According to DFT-r2SCAN, MgPt₆Sn in No. 123 has an interband contribution to ε2 at 0.5 eV of 22, an interband contribution to ε2 at 0.75 eV of 33, an interband contribution to ε2 at 1 eV of 31, an interband contribution to ε2 at 1.25 eV of 24, an interband contribution to ε2 at 1.5 eV of 31 and an interband contribution to ε2 at 2 eV of 33.